Calculations on LiYF4 (lithium yttrium fluoride) (space group Ia-3d) with r²SCAN yield a G of 27 GPa and a Young's modulus E of 72 GPa. As measured, LiYF4 (I41/a) has a shear modulus of 32 GPa. As measured, LiYF4 (tetragonal, I41/a) has a Young's modulus of 75 GPa (single crystal, 300 K).